Computed values

triclinic Co₃F₈·2H₂O [P1̄, No. 2] was studied in r2SCAN+U, where its nearest neighbours (O–H) equals 0.97 Å, its nearest neighbours (H–F) equals 1.72 Å, its nearest neighbours (Co–F) equals 1.86 Å and its nearest neighbours (Co–O) equals 2.02 Å.
ZrMnC [P-62m] was studied in DFT (r2SCAN), where its wavelength (dip in reflectance) equals 390 nm and its reflectance (dip in reflectance) equals 38 %.
TbCl2F [C2/c] was studied in r2SCAN shifted to the HSE06 gap, where its refractive index at long wavelengths equals 1.80, its electronic permittivity equals 3.26, its refractive index at 589 nm equals 1.83, its birefringence at long wavelengths equals 0.064, its birefringence at 589 nm equals 0.068 and its Abbe number equals 45.
tetragonal ordered Zr₃In₀.₇₅Ga₀.₂₅ [P4/mmm, No. 123] was studied in DFT (r2SCAN), where its shear modulus equals 55.1 GPa, its Young's modulus equals 140 GPa, its Poisson ratio equals 0.27, its density equals 7.18 g/cm³, its hydrostatic bulk modulus equals 101 GPa and its universal anisotropy index equals 0.74.
Within DFT (r2SCAN), monoclinic CsLiOs₂O₈ [C2/m, No. 12] is found to have a quadrupole coupling size (Li) of 0.065 MHz and a highest NQR line (Li) of 0.033 MHz.
monoclinic LaCo₃P₂ [C2/m, No. 12] was studied in DFT (r2SCAN), where its magnetisation equals 0.032 T and its spin polarisation at Fermi level equals -15 %.
Within r2SCAN with spin–orbit coupling, C16H16BLiO20 [I-4] is found to have a valence spin splitting of 0.00 meV and a conduction spin splitting of 0.00 meV.
Within DFT (r2SCAN), orthorhombic TbPd₂Ge [Pnma, No. 62] is found to have an elastic constant (C11) of 173 GPa, an elastic constant (C12) of 104 GPa, an elastic constant (C13) of 103 GPa, an elastic constant (C22) of 215 GPa, an elastic constant (C23) of 92.1 GPa and an elastic constant (C33) of 170 GPa.